DFT results

| Crystal | Symmetry | System | Functional | Remark | Result |
|---|---|---|---|---|---|
| non-centrosymmetric orthorhombic Pca21 ZrO₂ co-substituted with N on 3.12% of the anion positions and H on 3.12% of the anion positions | - | homogeneous switching via polar/spacer layer exchange, stress-free Zr₃₂O₆₀N₂H₂ cell | GGA-PBEsol | not checked against measurements | ferroelectric switching barrier 51.4 meV per formula unit; reaction energy of polarization switching, E_final − E_initial, without dopant rearrangement 37.2 meV per formula unit; c-axis spontaneous polarization, half the polarization change on switching 52.2 μC/cm2 |
| silicon carbide | F-43m, No. 216 | tensile axis ∥ [221], all other σij = 0 | RPBE | - | true tensile stress σ at ε = 1% 4.67 GPa; true tensile stress σ at ε = 2.5% 11.3 GPa; true tensile stress σ at ε = 5% 21.1 GPa; true tensile stress σ at ε = 7.5% 29.4 GPa; true tensile stress σ at ε = 10% 36.0 GPa; true tensile stress σ at ε = 12.5% 41.0 GPa |
| polar Pca2₁ HfO₂ with cation-site fractions of 3.12% Ba and 6.25% Nb | - | σ = 0, single SQS configuration, Hf₂₉Nb₂BaO₆₄ | HSE06 on r2SCAN+rVV10 geometries | not checked against measurements | calculated Eg (counting any defect levels) 4.3 eV |
| Ru(0001)-p(2×2)-O (θ = 1/4, hcp sites) | - | C atom (bonded to 3 H and O) of intact adsorbed Hf(MeCp)2Me(OMe), coverage = 0.57/nm2 | PBEsol ΔSCF on r2SCAN+rVV10 geometries | its lab check passed, but had no case like this; at best metastable, as a reacted form is lower | C 1s binding energy (referenced to the Fermi level, calibrated to one measured line) 285.46 eV |
| tantalum mononitride | P-6m2, No. 187 | Cr impurity, chemical-potential range limited by precipitation of the pure elements or by vacancies forming spontaneously, without other compounds as competing phases | optB86b-vdW on r2SCAN geometries | not checked against measurements | Q_int (equilibrium, Ta-rich, from the most stable site) 9.72 eV; Q_int (equilibrium, N-rich, from the most stable site) 12.39 eV |
| O out-diffusion at Si-terminated ZrSi₂(021) | - | axes c < a < b, the most weakly bound atom of an adsorbed layer of 9.8 O atoms/nm² (6 per cell), with the others left on the surface, from its most stable site up to 2.58 Å deep to that on the surface | r2SCAN+rVV10 on rescaled rev-vdW-DF2 geometries | not checked against measurements; metastable, as a structure with a displaced host atom lies lower; magnetic, but relaxed without spin | overall electronic energy barrier (w/o ZPVE) 0.38 eV |
| CH₃C(CH₂)CH₃ adsorbed on Al-terminated D023-ZrAl₃(110) | - | - | rev-vdW-DF2 | this method missed its lab check | chemisorption or physisorption energy (negative if bound) -0.89 eV; formation energy relative to CH₄(g) and H₂(g) 2.41 eV |
| rhombohedral LAO | R-3c, No. 167 | V_Al–Hᵢ, defect charge -2, C1 point symmetry | HSE06 at r2SCAN's lattice | the structure changed as it relaxed | bond length r(H–O) in the defect centre 0.976 Å; d(H···O) from the defect H to the closest acceptor it faces 2.14 Å |
| Ir(111), with a quarter layer of O in fcc hollows (2×2) | - | band of the bend of CH bonded to two C and Ru (mixed with the skeletal bend at CH bonded to two C and Ru; the 6th highest in wavenumber of 6 such; 5 modes per cell) at the reacting site after the step RuCp2 → Ru(C5H5)* + C5H5*, 1.0 nm² surface cell | rev-vdW-DF2 | such values missed their lab check in r2SCAN+rVV10; the product may have lower forms | intensity-weighted band center in the harmonic approximation 790 cm-1 |
| diffusion of the pair of substitutional Al and a vacancy on Si sites along the Σ11 (113)[1-10] symmetric tilt grain boundary in fluorite NiSi2 | - | - | GGA-PBEsol | not checked against measurements | segregation energy referenced to the identical defect in bulk NiSi₂ (negative values favor segregation) -0.73 eV |
| amorphous Ga-Zn oxide (Ga:Zn = 1:2) | - | O atom (bonded to 1 Ga and 2 Zn; 2.97 Å from the defect) at interstitial H (charge -1; as a hydroxyl; nearest metals Ga at 2.4 Å, Zn at 2.4 Å, Zn at 2.5 Å, Zn at 2.6 Å and Zn at 2.7 Å) | LAK on r2SCAN geometries | such values missed their lab check; a learned potential made the glass; metals trap two of the electrons, and in HSE06 such forms are almost never as stable as charge +1 | ¹⁷O quadrupole coupling C_Q (eQV_zz/h) 2.49 MHz |
| Pd substituted at the W position in non-crystalline W₄N | - | unweighted average over sites | r²SCAN | not checked against measurements; a learned potential made the glass | E_f of the substitutional defect relative to bulk Pd and bulk W 0.30 eV |